Calculated properties

ordered Cs₀.₅Rb₀.₅CuS₂ (Amm2, no. 38), superlattice with a 3 + 3 repeat by r2SCAN meta-GGA -> me* 1.22 m₀
GaSb, two-dimensional crystal, bilayer, parallel stacking, Sb over Ga by DFT-LDA -> E_vac − EF 4.5 eV
Ti2WMoSi4 (Pmm2) by DFT (PBE) (remark: doubtful: it includes the strain energy of another functional's geometry) -> formation enthalpy -0.3 eV per atom
ScInB2O6 (R32), 2 + 2 superlattice by DFT (PBEsol) -> volumetric mass density 4.498 g cm⁻³, average nearest-neighbor distance 1.534 Å, lattice constant a 4.812 Å, unit cell dimension c 30.65 Å, mean bond length at the Sc site for 6-fold coordination 2.121 Å, mean bond length at the In site for 6-fold coordination 2.172 Å
ordered Al₀.₅Ga₀.₅N (P3m1, no. 156), superlattice with a 4 + 4 repeat by DFT (PBEsol) -> calculated bandgap energy 2.3 eV
MoGeSi (Cmmm, no. 65) by DFT (PBE) -> formation enthalpy -0.3 eV per atom
BaSrTi2O6 (P4/mmm), 2 + 2 superlattice by DFT (PBEsol) -> cell volume per atom 12 Å3/atom
ordered Ta₀.₅Nb₀.₅As₀.₅P₀.₅ (Imm2, no. 44), superlattice with a 1 + 1 repeat by SevenNet-0 (machine-learned potential) -> cell volume per atom 17 Å3/atom
Y₄SbBi₃ (Pm3̄m, no. 221) by DFT (PBE) -> formation enthalpy -1.0 eV per atom
GaS, sheet, two layers, turned 180°, S over Ga by vdW-DF-cx -> E_vac − E_VBM 6.1 eV
FePtB₂ (Pmc2₁, no. 26) by DFT (PBEsol) -> formation enthalpy -0.2 eV per atom
tetragonal WSi₂ (I4/mmm, no. 139) by r2SCAN+D3(BJ) -> near-Fermi-level density of states (DOS, window half-width ≈ 0.4 eV) 0.093 states/eV per atom
ordered Ta₀.₅Nb₀.₅MoAs₂ (Pm, no. 6), superlattice with a 1 + 1 repeat by DFT (PBE) -> formation enthalpy -0.4 eV per atom
HgPbMg₂Se₄ (P3m1, no. 156), superlattice with a 1 + 1 repeat by r2SCAN meta-GGA -> hole effective mass (harmonic mean over directions) 0.346 m₀
ordered In₀.₅Al₀.₅As₀.₂₅P₀.₂₅Sb₀.₅ (Pmm2, no. 25), superlattice with a 1 + 1 repeat by DFT (PBE) (remark: doubtful: the gap is so narrow that the bands may be crossed or inverted) -> calculated bandgap energy 0.1 eV
Ca₃La₃Pb₂ (R3̄m, no. 166), superlattice with a 2 + 2 repeat by PET-MAD-S 1.6 (machine-learned potential) -> cell volume per atom 33 Å3/atom
Li2SrNb2O7 (I4/mmm) by DFT (PBE) -> formation enthalpy -2.7 eV per atom
CoCuAl (P3m1, no. 156) by DFT (PBE) -> cell volume per atom 12 Å3/atom
CoCl₂, two-dimensional crystal by r2SCAN meta-GGA -> maximum site-projected spin moment 2.556 μ_B
WSe₂, two-dimensional crystal, bilayer, one layer rotated by 180°, Se at the hollow site by DFT (PBE) -> electron affinity χ 3.5 eV
HfSSe, sheet by DFT-LDA -> calculated bandgap energy 0.5 eV
Ti₂NbVCr₂N₆ (P3m1, no. 156), superlattice with a 1 + 1 repeat by PET-OMat-S (machine-learned potential) -> incompressibility 255 GPa
ordered GaAl₀.₅In₀.₅NAs (P3m1, no. 156), superlattice with a 1 + 1 repeat by PET-OMat-S (machine-learned potential) -> cell volume per atom 18 Å3/atom
ordered Mg₀.₅Cd₀.₅O (Cm, no. 8) by MACE-MPA-0 (machine-learned potential) -> elastic Debye temperature θD 333.6 K